Calculations on an H atom (neighbours Zn at 1.66 Å (which has 4 O), In at 1.93 Å (5 O); nearest O at 2.39 and 2.48 Å) at an O vacancy holding one H (charge -1; as H on metal; the missing O was bonded to 1 In, 1 Ga and 1 Zn; nearest metals Zn at 1.6 Å, In at 2.0 Å, Ga at 2.5 Å, Zn at 3.1 Å and Zn at 3.5 Å) in amorphous InGaZnO4 (cooled at 270 K/ps) with DFT-r2SCAN (remark: such values missed their lab check, which had only other elements; a learned potential made the glass; it may ionize in a larger cell; metals trap two of the electrons, and in HSE06 such forms are almost never as stable as charge +1; includes a lasting rearrangement of the glass) yield a ²H quadrupole coupling constant C_Q of -0.039 MHz and an EFG tensor asymmetry of 0.59.